crystal & space group & case & method & remark & cell spin magnetic moment [μB] & maximum site-projected spin moment [μB] \\
\hline
Cu2ZnSnS4 & I-4 & Ir substituting for Sn, 1 in 4 & r2SCAN meta-GGA & doubtful & 1 & 0.490 \\